Relaxed structures from a DFT study of these cases:
- a Si dangling bond (backed by two Si and one Ge) with added F near the interface of nitrided SiO2 on Si0.75Ge0.25(110) strained to Si
- a Si dangling bond (backed by two Si and one Ge) near the interface of nitrided SiO2 on Si0.75Ge0.25(110) strained to Si

They can include metastable forms and reference structures, such as a clean host or a free molecule. Learned potentials proposed many of the starting structures, and made any amorphous part.

A periodic cell (FGe24H4N8O68Si131, net moment 1 μB), relaxed in HSE06:
236
Lattice="10.8886 0 0 0 11.5491 0 -0.7137 -0.4219 31.6983" pbc="T T T"
Si 1.331 7.772 0.506
Si 2.497 5.642 0.672
Si 2.804 9.537 0.838
Si 7.741 1.772 0.858
Si 7.943 5.504 0.912
Si 6.684 7.486 0.904
Si 6.54 11.333 0.927
Si 7.955 9.445 1.025
Si 1.225 11.342 0.979
Si 2.316 1.881 1.061
Si 6.491 3.694 1.141
Si 1.05 3.855 1.094
Ge 10.778 7.598 2.6
Si 9.295 1.781 2.702
Si 3.751 5.726 2.728
Si 9.297 5.688 2.814
Si 3.96 9.495 2.819
Si 3.759 1.733 2.916
Si 10.577 3.753 2.945
Ge 5.293 7.528 2.854
Si 9.338 9.509 2.897
Si 5.212 11.429 2.868
Si 10.7 11.42 2.876
Ge 5.054 3.74 2.98
Si 7.906 1.823 4.643
Si 2.478 5.673 4.712
Si 1.112 7.564 4.711
Ge 2.506 9.493 4.701
Si 6.571 3.747 4.804
Si 1.126 3.755 4.797
Si 7.938 5.655 4.75
Ge 7.946 9.499 4.839
Si 1.073 11.403 4.841
Si 6.571 11.462 4.78
Ge 2.447 1.779 4.874
Si 6.586 7.543 4.851
Ge 9.226 1.809 6.647
Si 3.875 5.654 6.647
Si 10.604 7.556 6.638
Si 3.914 9.509 6.628
Si 9.262 5.66 6.673
Si 10.594 11.423 6.721
Ge 3.898 1.811 6.822
Si 5.274 3.761 6.755
Ge 10.682 3.754 6.763
Si 5.222 7.575 6.756
Si 9.299 9.49 6.799
Si 5.275 11.411 6.757
Si 2.036 9.5 7.963
Ge 2.523 5.673 8.633
Si 1.024 7.525 8.577
Ge 1.052 -0.033 8.668
Si 7.938 1.797 8.679
Si 1.161 3.715 8.727
Si 6.59 3.713 8.689
Ge 7.949 5.669 8.669
Si 6.566 7.617 8.709
Si 7.965 9.501 8.732
Si 6.612 11.412 8.706
Si 2.523 1.824 8.771
F 3.053 9.435 9.728
Si 9.313 1.794 10.617
Si -0.176 3.687 10.647
Ge 5.227 3.738 10.644
Si 3.881 5.705 10.609
Si -0.157 7.637 10.623
Si -0.212 -0.122 10.684
Ge 5.305 -0.074 10.734
Si 3.832 1.804 10.717
Ge 9.374 5.669 10.662
Si 5.328 7.538 10.705
Si 9.329 9.511 10.659
Si 4.096 9.469 11.023
Ge 2.504 5.673 12.549
Si 1.198 -0.125 12.587
Si 7.986 1.82 12.561
Si 1.158 3.692 12.581
Si 6.602 3.692 12.599
Si 1.147 7.636 12.597
Si 6.618 7.579 12.649
Si 6.647 -0.069 12.715
Si 2.541 1.788 12.675
Ge 7.979 5.638 12.669
Ge 7.999 9.515 12.659
Si 2.555 9.517 12.758
Ge 9.322 1.817 14.526
Si 5.253 3.668 14.502
Si -0.193 3.75 14.488
Ge 3.951 5.657 14.512
Si -0.193 7.599 14.546
Ge -0.148 -0.148 14.559
Si 3.885 1.766 14.636
Si 9.377 5.662 14.597
Si 5.288 7.642 14.569
Si 9.343 9.494 14.643
Si 3.943 9.563 14.638
Si 5.324 -0.104 14.681
Si 1.143 3.73 16.373
Si 6.557 3.696 16.418
Si 2.524 5.602 16.395
Ge 1.298 7.624 16.424
Si 6.695 7.665 16.449
Si 2.451 1.816 16.529
Ge 7.959 1.796 16.549
Ge 7.937 5.643 16.522
Si 2.598 9.604 16.532
Si 1.126 -0.122 16.578
Si 8.1 9.521 16.65
Si 6.618 -0.19 16.7
Si 3.945 5.648 18.204
Si 5.241 7.571 18.235
Si 5.231 3.721 18.319
Si -0.131 3.783 18.31
Si 9.464 5.709 18.332
Si 0.011 7.516 18.393
Si -0.23 -0.059 18.547
Si 3.772 1.785 18.458
Si 9.369 1.885 18.46
Si 3.825 9.391 18.506
Si 5.104 -0.099 18.578
Si 9.501 9.393 18.616
O 0.977 3.983 19.528
O 6.348 4.011 19.53
H 8.513 1.949 19.675
O 3.217 5.857 19.664
O 5.98 7.458 19.694
O 2.777 8.914 19.696
O 0.746 0.236 19.835
O 9.084 5.937 19.941
N 0.671 7.105 19.998
O 8.643 9.051 19.985
O 5.655 0.421 20.093
N 3.183 1.419 20.113
Si 1.873 8.076 20.773
Si 1.687 1.054 20.853
Si 10.303 6.349 20.969
Si 4.637 1.3 21.054
Si 6.014 4.047 21.123
Si 1.073 3.922 21.151
O 4.966 2.856 21.334
Si 3.464 5.693 21.259
Si 5.935 7.142 21.272
O 0.924 2.348 21.495
N 5.208 5.556 21.542
Si 8.559 8.473 21.505
O 1.127 9.242 21.624
O 2.532 4.433 21.672
O 7.44 7.336 21.748
N -0.201 4.889 21.82
O 7.345 3.571 21.927
N 2.84 7.167 21.927
O 9.85 7.583 21.927
O 2.037 0.118 22.107
O 5.154 8.304 22.092
O 8.306 9.777 22.397
O 4.697 0.668 22.529
O 8.252 0.919 22.541
Si 1.737 10.232 22.738
Si 7.821 2.436 23.009
Si 3.827 8.135 23
O 3.105 9.551 23.27
Si 8.06 11.041 23.345
Si 10.026 4.507 23.381
O 9.196 3.104 23.571
Si 5.533 0.771 23.911
O 8.999 5.654 23.866
O 0.698 10.447 23.916
O 6.5 2.117 23.954
O 6.557 11.061 23.956
O 0.492 4.471 24.279
O 4.256 7.578 24.459
O 9.081 10.876 24.574
O 6.764 6.835 24.737
O 4.431 0.685 25.101
Si -0.318 10.633 25.124
Si 8.178 6.161 25.171
Si 5.349 6.987 25.501
Si 0.934 5.188 25.649
O 0.801 6.821 25.607
O 4.82 5.54 25.923
O 9.062 7.311 25.874
O 0.06 0.411 25.97
O -0.189 9.308 26.049
O 2.399 4.644 26.063
H 7.905 5.041 26.078
Si -0.354 7.728 26.353
Si 4.142 -0.059 26.51
O 4.972 10.128 26.514
O -0.233 4.759 26.688
Si 3.831 4.702 26.848
O 5.569 7.753 26.92
O 2.616 11.07 26.911
O 4.651 3.317 27.06
Si -0.423 0.808 27.459
O 8.982 0.165 27.607
Si 5.632 9.193 27.639
O 4.719 0.838 27.709
O -0.435 2.387 27.707
O -0.258 7.464 27.945
O 7.15 9.698 27.852
Si -0.182 3.935 28.058
Si 4.836 2.313 28.317
O 3.573 5.341 28.317
Si 1.908 10.741 28.346
O 0.628 0.153 28.508
O 1.495 9.201 28.605
Si 8.208 10.674 28.568
O 1.269 4.176 28.699
O 9.611 4.542 29.078
O 4.822 9.226 29.067
O 6.187 2.291 29.201
Si 0.701 7.892 29.167
O 9.335 9.732 29.233
O 3.622 2.713 29.285
Si 2.317 5.228 29.343
O 1.761 6.725 29.465
O 2.98 11.061 29.531
O 7.439 0.003 29.682
O 8.589 2.399 29.981
Si 7.253 1.533 30.185
Si 4.002 10.007 30.243
Si 9.122 3.844 30.448
H 2.683 0.982 30.718
N -0.109 8.032 30.695
Si 3.409 3.102 30.838
Si 9.664 9.34 30.759
N 2.635 4.653 30.927
O 8.067 4.805 31.202
O 3.096 9.059 31.2
O 4.969 10.864 31.205
N 2.589 1.737 31.39
O -0.531 3.51 31.404
H 5.072 7.116 31.415
O 4.856 3.332 31.493
O 8.28 8.927 31.453
O -0.583 10.658 31.46

A periodic cell (FGe24H4N8O68Si131, charge +1), relaxed in HSE06:
236
Lattice="10.8886 0 0 0 11.5491 0 -0.7137 -0.4219 31.6983" pbc="T T T"
Si 1.339 7.776 0.49
Si 2.51 5.645 0.638
Si 7.74 1.767 0.855
Si 7.937 5.512 0.906
Si 6.677 7.495 0.9
Si 2.797 9.543 0.874
Si 6.533 11.337 0.915
Si 7.948 9.452 1.011
Si 1.222 11.348 0.987
Si 2.311 1.892 1.053
Si 6.498 3.691 1.139
Si 1.049 3.87 1.08
Ge 10.769 7.612 2.577
Si 9.287 1.777 2.701
Si 3.781 5.726 2.658
Si 9.294 5.697 2.812
Si 3.764 1.749 2.907
Si 10.562 3.752 2.922
Ge 5.296 7.541 2.861
Si 3.942 9.5 2.884
Si 9.324 9.514 2.886
Si 5.199 11.433 2.857
Si 10.693 11.418 2.883
Ge 5.083 3.744 2.996
Si 2.456 5.675 4.58
Si 7.92 1.801 4.66
Si 1.106 7.577 4.681
Si 1.122 3.749 4.76
Si 6.604 3.754 4.835
Si 7.963 5.681 4.77
Ge 2.502 9.496 4.788
Ge 7.934 9.513 4.825
Si 1.072 11.407 4.844
Si 6.552 11.463 4.766
Ge 2.452 1.78 4.865
Si 6.581 7.548 4.864
Si 3.865 5.65 6.462
Si 10.619 7.63 6.627
Ge 9.244 1.757 6.669
Ge 10.646 3.737 6.711
Si 9.298 5.699 6.699
Si 3.891 9.509 6.748
Ge 3.902 1.804 6.81
Si 5.259 3.76 6.76
Si 5.204 7.575 6.77
Si 9.271 9.523 6.79
Si 5.28 11.405 6.756
Si 10.662 11.392 6.772
Ge 2.128 5.639 8.102
Si 1.045 7.687 8.591
Si 7.938 1.805 8.686
Si 1.079 3.618 8.706
Si 6.591 3.732 8.696
Ge 7.962 5.676 8.677
Si 6.559 7.601 8.725
Si 2.571 9.47 8.688
Si 7.955 9.501 8.736
Ge 1.168 11.416 8.726
Si 6.61 11.422 8.704
Si 2.554 1.813 8.77
F 3.566 5.82 9.432
Si 9.316 1.792 10.621
Si -0.167 7.632 10.628
Si -0.202 -0.118 10.681
Ge 5.241 -0.131 10.685
Si 3.85 1.811 10.729
Si -0.186 3.691 10.669
Ge 5.343 3.667 10.734
Ge 9.37 5.669 10.666
Si 3.862 9.462 10.672
Si 9.332 9.519 10.662
Si 5.383 7.685 10.767
Si 4.202 5.711 10.999
Si 1.189 -0.123 12.591
Si 8.011 1.768 12.579
Si 1.172 3.679 12.589
Ge 2.487 5.679 12.609
Si 1.143 7.654 12.595
Si 2.555 9.525 12.616
Si 6.609 -0.09 12.677
Si 2.552 1.78 12.68
Si 6.691 3.663 12.671
Ge 7.986 5.669 12.676
Si 6.669 7.652 12.691
Ge 8.049 9.56 12.692
Ge 9.339 1.79 14.545
Si -0.198 3.746 14.486
Si 5.271 3.662 14.521
Ge 3.98 5.661 14.549
Si 3.931 9.566 14.541
Ge -0.105 -0.144 14.592
Si 3.896 1.764 14.641
Si 9.389 5.673 14.6
Si -0.18 7.605 14.556
Si 5.298 7.662 14.576
Si 5.324 -0.113 14.666
Si 9.378 9.515 14.671
Si 1.146 3.729 16.37
Si 6.571 3.696 16.436
Si 2.529 5.601 16.412
Ge 1.315 7.63 16.426
Si 2.467 1.825 16.536
Ge 7.944 5.649 16.521
Si 6.705 7.675 16.456
Si 2.627 9.603 16.48
Si 1.163 -0.123 16.597
Ge 7.961 1.788 16.556
Si 6.615 -0.196 16.693
Si 8.112 9.528 16.659
Si 3.957 5.647 18.212
Si 5.253 7.572 18.242
Si 5.245 3.724 18.335
Si -0.126 3.785 18.312
Si 9.475 5.715 18.329
Si 0.022 7.522 18.392
Si 3.782 1.795 18.469
Si 9.38 1.879 18.462
Si 3.837 9.389 18.481
Si -0.213 -0.06 18.556
Si 5.101 -0.098 18.576
Si 9.512 9.397 18.623
O 0.984 3.985 19.524
O 6.363 4.021 19.539
O 2.767 8.912 19.65
H 8.524 1.941 19.677
O 3.226 5.86 19.666
O 5.984 7.462 19.701
O 0.753 0.241 19.845
O 9.092 5.95 19.933
N 0.68 7.109 19.993
O 8.65 9.052 19.984
O 5.656 0.417 20.089
N 3.19 1.421 20.116
Si 1.885 8.086 20.759
Si 1.694 1.062 20.863
Si 10.31 6.356 20.967
Si 4.646 1.3 21.058
Si 6.023 4.051 21.134
Si 1.077 3.93 21.151
O 4.974 2.858 21.327
Si 3.472 5.7 21.262
Si 5.944 7.146 21.281
O 0.929 2.357 21.495
N 5.214 5.56 21.547
Si 8.566 8.477 21.507
O 1.147 9.26 21.604
O 2.535 4.444 21.672
O 7.452 7.334 21.748
N -0.201 4.893 21.812
O 7.35 3.573 21.936
N 2.853 7.183 21.915
O 9.862 7.593 21.924
O 2.045 0.131 22.118
O 5.168 8.31 22.101
O 8.307 9.782 22.393
O 4.707 0.67 22.532
O 8.256 0.92 22.547
Si 1.746 10.238 22.736
Si 7.827 2.436 23.017
Si 3.835 8.144 23.002
O 3.112 9.559 23.27
Si 8.063 11.041 23.349
Si 10.027 4.51 23.375
O 9.203 3.106 23.573
Si 5.54 0.771 23.917
O 8.999 5.658 23.858
O 0.697 10.439 23.908
O 6.505 2.117 23.962
O 6.561 11.059 23.961
O 0.498 4.477 24.263
O 4.255 7.58 24.46
O 9.083 10.867 24.576
O 6.766 6.843 24.74
O 4.437 0.682 25.106
Si -0.313 10.626 25.12
Si 8.179 6.163 25.165
Si 5.348 6.987 25.501
Si 0.938 5.183 25.638
O 0.81 6.816 25.609
O 4.822 5.534 25.911
O 9.067 7.31 25.869
O 0.063 0.405 25.967
O -0.178 9.304 26.049
O 2.4 4.63 26.053
H 7.906 5.041 26.071
Si -0.348 7.724 26.347
Si 4.148 -0.062 26.515
O 4.965 10.118 26.524
O -0.235 4.748 26.669
Si 3.834 4.693 26.832
O 5.559 7.743 26.929
O 2.619 11.08 26.921
O 4.658 3.311 27.055
Si -0.429 0.801 27.452
O 8.975 0.156 27.599
Si 5.621 9.182 27.649
O 4.735 0.83 27.716
O -0.45 2.379 27.706
O -0.258 7.461 27.942
O 7.138 9.688 27.872
Si -0.194 3.93 28.041
Si 4.847 2.309 28.31
O 3.568 5.335 28.3
Si 1.903 10.742 28.347
O 0.618 0.147 28.508
O 1.501 9.198 28.607
Si 8.204 10.669 28.565
O 1.255 4.174 28.689
O 9.595 4.542 29.058
O 4.806 9.217 29.08
O 6.194 2.298 29.206
Si 0.703 7.889 29.157
O 9.337 9.735 29.234
O 3.632 2.705 29.28
Si 2.311 5.223 29.319
O 1.76 6.721 29.467
O 2.963 11.057 29.547
O 7.449 0.004 29.687
O 8.595 2.402 30.006
Si 7.258 1.533 30.181
Si 3.996 10.012 30.253
Si 9.12 3.859 30.437
H 2.666 0.978 30.709
N -0.102 8.037 30.692
Si 3.406 3.097 30.827
Si 9.668 9.343 30.756
N 2.634 4.646 30.902
O 8.067 4.819 31.201
O 4.973 10.886 31.192
O 3.118 9.082 31.262
N 2.58 1.734 31.381
O -0.521 3.551 31.389
H 5.049 7.118 31.424
O 4.839 3.328 31.513
O 8.287 8.924 31.456
O -0.585 10.656 31.474

A periodic cell (FGe24H4N8O68Si131, net moment 1 μB), relaxed in HSE06:
236
Lattice="10.8886 0 0 0 11.5491 0 -0.7137 -0.4219 31.6983" pbc="T T T"
Si 1.353 7.778 0.507
Si 2.521 5.647 0.675
Si 7.755 1.773 0.864
Si 7.96 5.514 0.917
Si 6.697 7.495 0.901
Si 2.817 9.544 0.877
Si 6.55 11.337 0.926
Si 7.969 9.454 1.027
Si 1.246 11.351 0.987
Si 2.341 1.891 1.067
Si 6.513 3.699 1.146
Si 1.069 3.862 1.093
Ge 10.798 7.61 2.588
Si 9.316 1.783 2.703
Si 3.78 5.726 2.731
Si 9.32 5.699 2.813
Si 3.785 1.746 2.923
Si 10.592 3.758 2.94
Ge 5.311 7.538 2.856
Si 3.963 9.503 2.884
Si 9.354 9.516 2.896
Si 5.227 11.432 2.87
Si 10.72 11.423 2.879
Ge 5.095 3.746 2.997
Si 7.955 1.81 4.663
Si 2.495 5.677 4.706
Si 1.136 7.572 4.687
Si 1.142 3.761 4.788
Si 6.631 3.751 4.818
Si 7.982 5.679 4.762
Si 6.611 7.553 4.845
Ge 2.52 9.502 4.785
Ge 7.974 9.508 4.843
Si 1.092 11.414 4.843
Si 6.593 11.466 4.776
Ge 2.469 1.791 4.878
Si 3.898 5.654 6.631
Si 10.671 7.591 6.63
Ge 9.278 1.791 6.675
Si 5.304 3.776 6.744
Si 9.322 5.691 6.683
Si 5.231 7.585 6.735
Si 3.914 9.52 6.735
Si 5.282 11.427 6.739
Ge 3.917 1.831 6.824
Ge 10.702 3.758 6.756
Si 9.319 9.499 6.809
Si 10.66 11.404 6.757
Si 1.154 7.549 8.529
Ge 2.544 5.633 8.61
Si 2.554 9.47 8.648
Ge 1.152 -0.116 8.697
Si 6.598 -0.1 8.688
Si 7.946 1.821 8.674
Si 1.165 3.702 8.717
Si 6.605 3.738 8.691
Ge 7.974 5.714 8.654
Si 6.548 7.62 8.689
Si 7.922 9.521 8.705
Si 2.526 1.82 8.763
Si 9.294 1.833 10.613
Si -0.158 3.711 10.646
Ge 5.227 3.748 10.642
Si 3.874 5.707 10.597
Si 5.239 7.6 10.639
Si 0.01 7.916 10.612
F 1.045 9.299 10.619
Si 3.853 9.471 10.644
Ge 5.226 -0.128 10.673
Si 10.639 -0.09 10.668
Si 3.833 1.809 10.705
Ge 9.373 5.681 10.661
Si 9.199 9.556 10.66
Si 7.945 1.814 12.541
Si 1.168 -0.137 12.585
Si 1.153 3.669 12.589
Si 6.598 3.709 12.589
Ge 2.502 5.636 12.554
Si 6.531 7.607 12.599
Si 2.534 9.486 12.626
Si 6.566 -0.065 12.671
Si 2.526 1.766 12.665
Ge 7.949 5.697 12.656
Si 1.123 7.557 12.697
Ge 7.922 9.529 12.671
Ge 9.281 1.8 14.513
Si -0.237 3.741 14.472
Si 5.242 3.668 14.498
Ge 3.939 5.65 14.517
Si 3.908 9.565 14.542
Ge -0.17 -0.148 14.555
Si 3.864 1.771 14.627
Si 9.331 5.657 14.603
Si -0.238 7.58 14.598
Si 5.254 7.646 14.55
Si 9.313 9.495 14.632
Si 5.287 -0.105 14.663
Si 1.103 3.724 16.36
Si 6.532 3.684 16.419
Si 2.491 5.592 16.385
Ge 1.282 7.624 16.439
Si 6.668 7.663 16.427
Si 2.422 1.818 16.517
Ge 7.93 1.784 16.542
Ge 7.899 5.635 16.527
Si 2.587 9.603 16.47
Si 1.107 -0.129 16.568
Si 8.073 9.519 16.64
Si 6.584 -0.199 16.681
Si 3.917 5.641 18.191
Si 5.214 7.566 18.214
Si 5.201 3.714 18.313
Si -0.161 3.779 18.304
Si 9.441 5.708 18.328
Si 9.347 1.874 18.45
Si -0.01 7.516 18.394
Si -0.245 -0.065 18.54
Si 3.741 1.783 18.452
Si 3.798 9.385 18.469
Si 5.07 -0.103 18.561
Si 9.477 9.392 18.607
O 0.95 3.981 19.52
O 6.324 4.004 19.52
H 8.492 1.932 19.666
O 3.195 5.857 19.653
O 5.958 7.452 19.674
O 2.743 8.909 19.658
O 0.72 0.234 19.837
O 9.065 5.937 19.939
N 0.649 7.103 19.997
O 8.622 9.054 19.98
O 5.624 0.411 20.079
N 3.158 1.417 20.11
Si 1.857 8.078 20.756
Si 1.663 1.054 20.851
Si 4.615 1.294 21.045
Si 10.283 6.35 20.967
Si 1.052 3.923 21.143
Si 5.995 4.042 21.114
Si 3.446 5.694 21.246
O 4.949 2.849 21.328
Si 5.917 7.14 21.252
O 0.902 2.35 21.492
N 5.19 5.554 21.529
Si 8.539 8.473 21.498
O 1.119 9.247 21.609
O 2.512 4.435 21.662
O 7.42 7.334 21.733
N -0.219 4.891 21.818
O 7.328 3.569 21.917
N 2.828 7.172 21.912
O 9.829 7.585 21.924
O 2.012 0.124 22.11
O 5.141 8.306 22.072
O 8.29 9.776 22.395
O 4.682 0.663 22.523
O 8.242 0.919 22.539
Si 1.724 10.231 22.73
Si 7.806 2.437 23.001
Si 3.817 8.138 22.985
O 3.096 9.554 23.258
Si 8.05 11.041 23.342
Si 10.013 4.508 23.379
O 9.177 3.108 23.567
Si 5.52 0.77 23.902
O 6.484 2.117 23.945
O 8.992 5.659 23.869
O 0.687 10.428 23.914
O 6.547 11.062 23.953
O 0.48 4.468 24.276
O 4.253 7.587 24.446
O 9.073 10.874 24.57
O 6.76 6.844 24.74
O 4.425 0.683 25.1
Si -0.327 10.623 25.121
Si 8.168 6.159 25.173
Si 5.34 6.997 25.494
Si 0.929 5.181 25.645
O 0.796 6.814 25.609
O 4.808 5.549 25.912
O 9.055 7.297 25.892
O 0.061 0.399 25.968
O -0.202 9.3 26.05
O 2.396 4.635 26.058
H 7.888 5.033 26.072
Si -0.358 7.72 26.358
Si 4.149 -0.056 26.513
O 4.991 10.14 26.526
O -0.231 4.748 26.689
Si 3.83 4.704 26.84
O 5.556 7.757 26.919
O 2.627 11.065 26.919
O 4.664 3.326 27.059
Si -0.419 0.797 27.457
O 8.985 0.156 27.607
Si 5.633 9.191 27.649
O 4.72 0.848 27.71
O -0.43 2.376 27.709
O 7.156 9.682 27.873
O -0.253 7.462 27.951
Si -0.177 3.925 28.059
Si 4.85 2.322 28.315
O 3.57 5.343 28.309
Si 1.916 10.736 28.352
O 0.633 0.144 28.507
O 1.509 9.194 28.607
Si 8.215 10.667 28.575
O 1.272 4.17 28.704
O 9.614 4.535 29.076
O 4.82 9.223 29.077
O 6.202 2.293 29.2
Si 0.709 7.889 29.169
O 9.351 9.736 29.24
O 3.641 2.725 29.288
Si 2.322 5.223 29.342
O 1.765 6.719 29.472
O 2.98 11.054 29.546
O 7.451 0.004 29.686
O 8.601 2.397 29.998
Si 7.263 1.533 30.189
Si 4.011 10.011 30.259
Si 9.135 3.846 30.453
H 2.694 0.988 30.717
N -0.091 8.039 30.701
Si 3.429 3.108 30.842
Si 9.685 9.349 30.765
N 2.651 4.656 30.927
O 8.084 4.811 31.207
O 4.991 10.881 31.198
O 3.13 9.076 31.253
N 2.611 1.741 31.393
O -0.508 3.522 31.401
H 5.092 7.123 31.407
O 4.873 3.34 31.502
O 8.301 8.939 31.461
O -0.558 10.666 31.465
